Formula & Symmetry & Theory & Remark & Mean electron effective mass [electron masses] \\
\hline
Fr2CsCuF6 & Fm-3m & r2SCAN & doubtful & 2.05 \\
BeMgSe$_{3}$Zn & P3m1, #156 & PBEsol & - & 0.15 \\